{"formula": "cubic yttrium oxide", "sg": "No. 206", "case": "Ga interstitial migration, path: the lowest for long-range travel, charge +3", "xc": "r²SCAN", "remark": "not checked against measurements", "diffusion barrier at -1.5% volume change under isotropic (hydrostatic) strain [eV]": 1.348, "diffusion barrier at +1.5% volume change under isotropic (hydrostatic) strain [eV]": 1.448, "Em at -2% biaxial (001) in-plane strain, most favourable orientation [eV]": 1.257, "Em at +2% biaxial (001) in-plane strain, most favourable orientation [eV]": 1.336, "activation energy for migration in the most favorable orientation, uniaxially stressed along [110] to -1% strain [eV]": 1.335, "activation energy for migration in the most favorable orientation, uniaxially stressed along [110] to +1% strain [eV]": 1.371}
{"formula": "zinc-blende ZnS", "sg": "F-43m", "case": "Si migration by the interstitial mechanism, path: the lowest for long-range travel, charge 0", "xc": "r²SCAN", "remark": "a rival form or path lies close; a doubtful electronic state; not checked against measurements", "diffusion barrier at -1.5% volume change under isotropic (hydrostatic) strain [eV]": 0.570, "diffusion barrier at +1.5% volume change under isotropic (hydrostatic) strain [eV]": 0.601, "Em at -2% biaxial (001) in-plane strain, most favourable orientation [eV]": 0.615, "Em at +2% biaxial (001) in-plane strain, most favourable orientation [eV]": 0.641, "activation energy for migration in the most favorable orientation, uniaxially stressed along [110] to -1% strain [eV]": 0.551, "activation energy for migration in the most favorable orientation, uniaxially stressed along [110] to +1% strain [eV]": 0.566}
{"formula": "hexagonal germanium dioxide", "case": "Ca interstitial migration, path: the lowest for long-range travel along one line, charge +2", "xc": "r²SCAN", "remark": "not checked against measurements", "diffusion barrier at -1.5% volume change under isotropic (hydrostatic) strain [eV]": 0.243, "diffusion barrier at +1.5% volume change under isotropic (hydrostatic) strain [eV]": 0.234, "Em at -2% biaxial (001) in-plane strain [eV]": 0.251, "Em at +2% biaxial (001) in-plane strain [eV]": 0.206, "activation energy for migration in the most favorable orientation, uniaxially stressed along [100] to -1% strain [eV]": 0.281, "activation energy for migration in the most favorable orientation, uniaxially stressed along [100] to +1% strain [eV]": 0.207}
{"formula": "CuAu-type In0.5Ga0.5As", "case": "vanadium interstitial migration, an ordered alloy, path: the lowest for long-range travel within one plane, charge +2", "xc": "r²SCAN", "remark": "an unconfirmed saddle; not checked against measurements", "diffusion barrier at -1.5% volume change under isotropic (hydrostatic) strain [eV]": 1.115, "diffusion barrier at +1.5% volume change under isotropic (hydrostatic) strain [eV]": 0.961, "Em at -2% biaxial (001) in-plane strain [eV]": 1.110, "Em at +2% biaxial (001) in-plane strain [eV]": 0.950, "activation energy for migration in the most favorable orientation, uniaxially stressed to -1% strain along [100] in tetragonal-cell indexing [eV]": 1.063, "activation energy for migration in the most favorable orientation, uniaxially stressed to +1% strain along [100] in tetragonal-cell indexing [eV]": 1.026}
{"formula": "sinoite (disilicon dinitride oxide)", "case": "B interstitial migration, path: the lowest for long-range travel along one line, charge +3", "xc": "r²SCAN", "remark": "a rival form or path lies close; not checked against measurements", "diffusion barrier at -1.5% volume change under isotropic (hydrostatic) strain [eV]": 1.545, "diffusion barrier at +1.5% volume change under isotropic (hydrostatic) strain [eV]": 1.591, "Em at -2% biaxial (001) in-plane strain [eV]": 1.783, "migration energy at -1% strain under uniaxial stress along [100] [eV]": 1.694, "migration energy at +1% strain under uniaxial stress along [100] [eV]": 1.430}
{"formula": "hafnon (hafnium silicate)", "case": "Ta interstitial migration, path: the lowest for long-range travel along one line, charge +2", "xc": "r²SCAN", "remark": "a rival form or path lies close; the supercell may bias an open shell's anisotropy; not checked against measurements", "diffusion barrier at -1.5% volume change under isotropic (hydrostatic) strain [eV]": 0.273, "diffusion barrier at +1.5% volume change under isotropic (hydrostatic) strain [eV]": 0.228, "Em at -2% biaxial (001) in-plane strain [eV]": 0.463, "activation energy for migration in the most favorable orientation, uniaxially stressed along [100] to -1% strain [eV]": 0.401, "activation energy for migration in the most favorable orientation, uniaxially stressed along [100] to +1% strain [eV]": 0.279}
{"formula": "monoclinic zirconia", "sg": "No. 14", "case": "Fe interstitial migration, path: the lowest for long-range travel along one line, charge +3", "xc": "r²SCAN", "remark": "a change of spin could lower the barrier; a rival form or path lies close; the supercell may bias an open shell's anisotropy; a doubtful electronic state; not checked against measurements", "diffusion barrier at -1.5% volume change under isotropic (hydrostatic) strain [eV]": 3.304, "diffusion barrier at +1.5% volume change under isotropic (hydrostatic) strain [eV]": 3.041, "Em at -2% biaxial (001) in-plane strain [eV]": 2.990, "Em at +2% biaxial (001) in-plane strain [eV]": 3.218, "migration energy at -1% strain under uniaxial stress along [100] [eV]": 3.131, "migration energy at +1% strain under uniaxial stress along [100] [eV]": 3.204}